DFT results

Ir4Rh6Ni3Pt (space group P1); PET-OMat-S (machine-learned potential); bulk modulus: 260 GPa
HfTi3Zr8N4 (space group C2/m); SevenNet-l3i5 (machine-learned potential); bulk modulus: 131 GPa
CaY2O2 (space group I4/mmm); PBEsol; bulk modulus: 42 GPa
CaVGe3 (space group P6_3/mmc); PET-OMAD-S (machine-learned potential); bulk modulus: 94 GPa
Ti2N (dititanium nitride) (space group P-31m); PBEsol; bulk modulus: 215 GPa
MgTaRh2 (space group P4/mmm); PBEsol+SOC; bulk modulus: 131 GPa
GaAl4As2Sb3 (space group R3m); MACE-MPA-0+D3(BJ) (machine-learned potential); bulk modulus: 66 GPa
Zr5In3 (space group Cmmm); PET-OMAD-S (machine-learned potential); bulk modulus: 95 GPa